Computed values

DFT (r2SCAN) predicts that Li2Tl2IrO6 in C2/m has a net magnetization of 0.1 μ_B/atom.

hybrid DFT (HSE06) predicts that triclinic SrZn(OH)$_{4}$·H$_{2}$O in P-1 has a theoretical minimum direct band gap of 5.56 eV and a theoretical band gap in the presence of spin-orbit coupling of 5.55 eV.

r²SCAN+rVV10 gives hexagonal Rb$_{3}$Ru$_{2}$Cl$_{9}$ in P6$_{3}$/mmc a valence-band separation E$_{v1}$ − E$_{v2}$ of 0.00 eV.

r²SCAN+U gives NaFe3Al6Si6O21(BO3)3F in R3m a separation of the two highest valence bands in the VBM spin channel of 0.07 eV and a separation of the valence-band edges of the two spin channels of 0.08 eV.

r²SCAN+U predicts that Li2AgNiCl6 in P1 has a m* of holes at 5° from the c-axis of 2.4 m_e, a hole effective mass at 5° from the a axis of 6.8 m_e and a m$_{h}$* normal to the ac plane of 25 m_e.

DFT (r2SCAN) gives tetragonal La$_{2}$AuGa$_{10}$ in I4/mmm a bare Drude plasma energy of 4.37 eV, a smallest eigenvalue of the unscreened plasma frequency tensor of 1.97 eV, a lowest-energy plasmon of 13.49 eV, a plasmonic FOM (−Re ε/Im ε) at 633 nm of 0.12, an absorptance averaged over the solar spectrum in the opaque limit of 35 % and a fraction of daylight transmitted by a 10-nm-thick film of 15 %.

DFT (r2SCAN) predicts that tetragonal TiWCr in I4mm has a magnitude of m$_{s}$(Cr) with SOC of 0.29 μ_B and a total spin magnetic moment with spin-orbit coupling of 0.18 μB per formula unit.

DFT (r2SCAN) predicts that monoclinic ZrTiIr$_{2}$Bi$_{2}$ in Pm has an occupation n_4d per Zr atom of 3.0, an occupied Zr 4d band centre relative to the VBM of -2.21 eV, an occupation n_3d per Ti atom of 2.8, an occupied Ti 3d band centre relative to the VBM of -1.61 eV, an occupation n_5d per Ir atom of 8.1 and an occupied Ir 5d band centre relative to the VBM of -2.75 eV.